Computed values

formula; symmetry; functional; remark; formation energy [eV per atom]
PbMg2S3; P3m1; LDA; doubtful: it includes the strain energy of another functional's geometry; -1.1
TiGeSe; #129; LDA; -; -0.9